Calculated properties

Task: estimate the SevenNet-0+D3(BJ) (machine-learned potential) result for Sr₂ZrTiO₆ (P4/mmm).
Answer: mixing energy relative to SrTiO₃ and SrZrO₃ in the Pm3̄m structure 16.97 meV/atom